Calculated properties

| Compound | System | Method | Remark | Result |
|---|---|---|---|---|
| amorphous Si3N4 with 4.3 NH2 and 4.3 NH per nm² | reaction Mo(CO)6 → Mo(CO)5* + CO at a full inhibitor layer of 2,2,6,6-tetramethyl-3,5-heptanedione (enol) (bound by Hthd + NH2* → C11H19O2* + NH3; 1.7 per nm²), 1.16 nm² cell, gas at 10 Pa | transition-state theory on ωB97M-V//r²SCAN+rVV10 | not checked against measurements; from a constrained structure, not a true saddle; its edge-sharing tetrahedra may be unusually reactive; one patch of a glass that a learned potential made; the slab has a lower form; with estimated vibrations | log10 of the first-order rate constant for reaction of the adsorbed species, in s⁻¹, at 250 °C -41.6 |
| amorphous phase of In-Ga-Zn-O with 2:2:1 cation stoichiometry | O atom (of a hydroxyl; neighbours Zn at 1.99 Å (which has 4 O), In at 2.12 Å (6 O), In at 2.55 Å (6 O); H at 0.985 Å; 0.98 Å from the defect) at interstitial H (charge +1; as a hydroxyl; nearest metals Zn at 2.5 Å, Zn at 2.7 Å, Ga at 2.8 Å, In at 2.8 Å and In at 2.9 Å) | r²SCAN ΔSCF | a learned potential made the glass; without the cell's charged background, about 0.2 eV higher per unit of positive charge | O 1s XPS binding energy shift vs. the mean over O atoms in the defect-free film 1.27 eV |
| PtSe2 monolayer on a polar single-layer CuInP2Se6 substrate | PtSe2(√3×√3)/polar layer(1×1), interlayer twist 30°, polar layer strained to commensurability, its Cu-free face at the interface, its dipole away from the interface | rev-vdW-DF2 with spin-orbit coupling | not checked against measurements | valence band maximum relative to the vacuum above (at 0.60 of the way from Γ to M in the supercell's folded zone) -5.649 eV; wavefunction weight on layer 1 from the bottom at the valence band edge E_v 17 %; wavefunction weight on layer 2 from the bottom at the valence band edge E_v 83 %; vacuum-aligned CBM (top-surface vacuum, supercell Γ) -5.056 eV; proportion of the conduction-band-edge state localised in layer 1 from the bottom 93 %; proportion of the conduction-band-edge state localised in layer 2 from the bottom 7 % |
| Ru(0001) with one hcp-bound O atom per four top-layer Ru atoms (2×2 periodicity) | surface Ru atom (bonded to O and 9 Ru, and to B of the adsorbate; 1.2 Å below the adsorbate-free surface's top heavy atom) beside reacted BH3 (split into BH2 (on O and Ru) and H (on Ru)), 0.99 nm⁻² coverage | r²SCAN ΔSCF on r²SCAN+rVV10 geometries | its lab check passed, but had no case like this; other products may be lower | E_B(Ru 3d5/2) (E_F = 0, calibrated to one experimental line) 280.06 eV; Ru 3d5/2 relative binding energy (substrate line set to zero) 0.07 eV; initial-state contribution to the Ru 3d5/2 core-level shift relative to the substrate peak 0.09 eV; final-state term of ΔE_B(Ru 3d5/2) relative to the substrate peak -0.02 eV |